pristine (100) surface of TiN, HfCl4 adsorbed on a full inhibitor layer of pyridine (bound by pyridine → C5H4N* + ½ H2; 4.5 per nm²), less one molecule per cell,, surface cell area 1.78 nm² | r2SCAN+rVV10 | closest approach of the molecule's Cl to any surface Ti atom: 2.53 angstrom | smallest separation between an Hf atom of the molecule and an C atom of an inhibitor: 2.28 angstrom | precursor Hf height above the top non-hydrogen atom of the undisturbed layer: -0.4 angstrom | Bader charge of the adsorbate: -0.40 e
amorphous TiO2 with 4.1 OH per 100 Å² of surface, HfCl4 adsorbed on a full inhibitor layer of trimethoxy(propyl)silane (bound by Si(nPr)(OMe)3 + H* → SiC5H13O2* + CH4O; 2.0 per nm²), less one molecule per cell,, surface cell area 1.46 nm² | r2SCAN+rVV10 (remark: one patch of a glass that a learned potential made) | closest approach of the molecule's Cl to any surface Ti atom: 2.58 angstrom | closest approach of the molecule's Hf to any surface O atom: 2.15 angstrom | precursor Hf height above the top non-hydrogen atom of the undisturbed layer: -1.5 angstrom | Bader charge of the adsorbate: -0.06 e